{"formula": "bond scission in CH2C* to give CH2* and a carbon adatom on the Si-terminated IrSi(011) facet (axes ordered b < a < c)", "xc": "RPBE//rev-vdW-DF2", "remark": "the barrier may be too low, as DFT didn't follow the whole path", "activation energy (Ea) relative to the adsorbed reactant state [eV]": 2.01}
{"formula": "CH3C(CH)NH2 on the (111) surface of rhodium", "xc": "optB88-vdW//rev-vdW-DF2", "remark": "the same calculation in rev-vdW-DF2 missed its lab check", "E_form (ref. CH4(g), NH3(g), H2(g)) [eV]": 1.71}
{"formula": "a-In–Ga–Zn–O with cation ratio In:Ga:Zn = 2:2:1", "case": "In atom (with a share of the trapped electrons; neighbours O at 2.30, 2.31, 2.53 and 2.61 Å; nearest metal In at 2.99 Å; 3.05 Å from the defect) at interstitial H (charge -1; as a hydroxyl; nearest metals Ga at 2.4 Å, In at 2.4 Å, Zn at 2.5 Å, Zn at 2.7 Å and In at 3.1 Å)", "xc": "DFT-r2SCAN", "remark": "not checked against measurements; a learned potential made the glass; metals trap two of the electrons, and in HSE06 such forms are almost never as stable as charge +1; includes a lasting rearrangement of the glass; without the cell's charged background, about 0.2 eV higher per unit of positive charge; with the core hole its sign may differ", "initial-state In 1s core-level binding energy shift relative to the In average in the defect-free film [eV]": 0.67, "defect-induced initial-state shift in the In 1s binding energy of the same atom [eV]": 0.48}
{"formula": "HfO2 (polar orthorhombic Pca2₁) doped with Ba on 3.12% of the cation sublattice and charge-balanced by vacancies on 1.56% of O sites", "case": "coherently strained (001) film, -3% biaxial, disorder represented by one Hf31BaO63 quasirandom cell, single ferroelectric domain, 1-axis long, 3-axis parallel to the fluorite-referenced polarization", "xc": "r2SCAN+rVV10", "remark": "not checked against measurements", "elastic tensor component C11 [GPa]": 478, "elastic tensor component C22 [GPa]": 382, "elastic tensor component C33 [GPa]": 420, "elastic tensor component C23 [GPa]": 153, "elastic tensor component C13 [GPa]": 149, "elastic tensor component C12 [GPa]": 212}
{"formula": "OH-terminated amorphous Al2O3 (7.2 OH nm⁻²)", "case": "reaction Mo(CO)6 → Mo(CO)5* + CO at a full inhibitor layer of isopropanol (bound by iPrOH + OH* → C3H7O* + H2O; 3.6 per nm²), at a gas pressure of 10 Pa, in a 1.11 nm² simulation cell", "xc": "transition-state theory on rev-vdW-DF2//r2SCAN+rVV10", "remark": "not checked against measurements; a surface atom is drawn up, over an unknown barrier; from a constrained structure, not a true saddle; one patch of a glass that a learned potential made; the slab has a lower form; with estimated vibrations", "base-10 logarithm of the unimolecular rate constant from the adsorbed state in s⁻¹ at 250 °C": -30.4}
{"formula": "isolated system of two neutral ruthenium atoms", "case": "lowest unrestricted SCF solution located", "xc": "scalar-relativistic r2SCAN", "total spin squared ⟨S²⟩ at an interatomic distance of 0.7 Å": 12, "total spin squared ⟨S²⟩ at an interatomic distance of 0.8 Å": 6.03, "total spin squared ⟨S²⟩ at an interatomic distance of 0.9 Å": 6.03, "total spin squared ⟨S²⟩ at an interatomic distance of 1 Å": 6.03, "total spin squared ⟨S²⟩ at an interatomic distance of 1.1 Å": 2.01, "total spin squared ⟨S²⟩ at an interatomic distance of 1.2 Å": 2.01}
{"formula": "TiO2 with a rutile-type crystal structure", "case": "(110) film at -3% biaxial strain, space group Imma, the ideal rutile cell's axes a ≤ b", "xc": "r2SCAN+rVV10", "remark": "this method missed its lab check; functionals give different space groups; r2SCAN+rVV10 missed a lab check of how strain shifts anatase's soft mode; undoped rutile TiO2 comes out much too soft", "soft phonon frequency for polarization along a [cm^-1]": 119, "frequency of the b-polarised soft phonon [cm^-1]": 119, "polar soft-mode frequency ωSM along c [cm^-1]": 115, "fractional soft-mode contribution to ε_ion along a": 0.27, "soft-mode share of the b-axis lattice permittivity": 0.27, "proportion of the ionic dielectric response along c arising from the soft phonon": 0.43}
{"formula": "N occupying the oxygen site in a-InGaZnO4", "case": "O site with d(O–Ga) = 1.92 Å and d(O–Zn) = 1.94, 1.99, 2.06 Å in the defect-free cell, εF at CBM, μ = ½E(N2) and ½E(O2)", "xc": "DFT-HSE06", "remark": "a learned potential made the glass; not checked against measurements, and a related check on crystals missed; one site in one model", "E^f (q = +1) [eV]": 5.98, "E^f (q = -1) [eV]": 3.57}
{"formula": "Cu at the Σ7 (0001) twist grain boundary in hcp Ru", "case": "substituting on the most compressed Ru site, one solute atom per 1.33 nm²", "xc": "DFT-r2SCAN", "remark": "this method missed its lab check", "segregation energy ΔE_seg from a bulk Ru substitutional site (negative if bound) [eV]": -0.20}
{"formula": "(100)-oriented orthorhombic HfO2 on amorphous Al2O3", "case": "Al atom (bonded to 6 O at 1.91 to 2.01 Å; 1.0 Å into the amorphous Al2O3 from the interface) in a stack", "xc": "PBEsol ΔSCF on HSE06 geometries", "remark": "atoms' shifts narrowly missed their lab check; one small model of the interface; the frozen core made Al's shifts 12% off in test molecules", "Al 2p XPS peak shift towards higher binding energy from the average position inside the amorphous Al2O3 [eV]": 0.24, "initial-state Al 2p core-level shift with respect to the average line position inside the a-Al2O3 [eV]": 0.52, "final-state term of ΔEB(Al 2p) relative to the mean line inside the a-Al2O3 [eV]": -0.28}
{"formula": "beta-Si3N4", "sg": "P63/m", "case": "B on Si's site, charge 0, spin 1/2, about Cs symmetry, nucleus: N with 1 B at 1.58 Å and 2 Si at 1.73 Å, 2.64 Å from the atom with the most spin, mean of 2 alike", "xc": "PBEsol on HSE06 geometries", "¹⁴N isotropic hyperfine coupling constant [MHz]": 1.44, "dipolar hyperfine coupling T of ¹⁴N (A∥ = A_iso + 2T) [MHz]": 1.69, "¹⁴N quadrupole coupling constant e²qQ/h [MHz]": -2.30, "∫(ρ↑ − ρ↓) dV over the atom's Voronoi cell [electrons]": 0.030}
{"formula": "lone W adatom on the Co-alloyed Mo(110) surface, with Co in 25% of top-layer sites", "xc": "RPBE", "remark": "not checked against measurements; the added element's arrangement is assumed", "ΔE_hop, easy direction [eV]": 1.148, "energy barrier for the exchange mechanism with a surface atom [eV]": 1.113}
{"formula": "wurtzite Al0.67Sc0.33N with Ca on 4.17% of the cation sites and Si on 4.17% of the cation sites", "case": "stress-free, one quasi-random Al28Sc16Si2Ca2N48 cell", "xc": "r2SCAN+rVV10", "piezoelectrically stiffened longitudinal sound velocity along the c axis [km s⁻¹]": 8.72}
{"formula": "wz-GaN:Mg,Hf with 8.33% Mg and 8.33% Hf as percentages of all cation sites", "case": "(0001) thin film under +2% biaxial strain, one quasirandom Ga40Mg4Hf4N48 supercell", "xc": "DFT-r2SCAN", "remark": "not checked against measurements", "a-axis lattice constant [angstrom]": 3.300, "c lattice parameter [angstrom]": 5.134}
{"formula": "gas-phase dissociative electron attachment e⁻ + BCl2(dmp) → BCl2 + dmp⁻", "case": "dmp: 3-dimethylaminopropyl", "xc": "r2SCAN-D4//ωB97X-D3(BJ)", "remark": "not checked against measurements", "thermochemical onset at 0 K [eV]": 5.06}
{"formula": "α-cristobalite SiO2(101) with 4.9 single silanols per nm²", "case": "C atom (in C8H21HfN2; bonded to 2 H, N and C; C-N 1.46 Å, C-C 1.53 Å; one of 3 alike) of the adsorbed product of the step O-Hf(NEt2)3* → O-HfH(NEt2)2* + EtN=CHMe (earlier: Hf(NEt2)4 binds at O-H and loses NEt2 as HNEt2), coverage 0.61 per nm²", "xc": "HSE06 ΔSCF on r2SCAN+rVV10 geometries", "remark": "its lab check passed, but had no case like this; the product may have lower forms", "C 1s XPS binding energy referred to the vacuum level of the surface before adsorption and calibrated to a single measured peak [eV]": 290.59}